At the r2SCAN level, an As vacancy in the interface region of Al2O3 on As-terminated In0.5Ga0.5As(001) (3.8 Å into the In0.5Ga0.5As from interface 1, the upper As-terminated (001) face of In0.5Ga0.5As against Al2O3, at a site bonded to 2 Ga + 2 In) (remark: one site in one model; one charge is only metastable; the same calculation in HSE06 missed its lab check) shows a transition level above valence band of In0.5Ga0.5As (+3/+2) of -0.10 eV.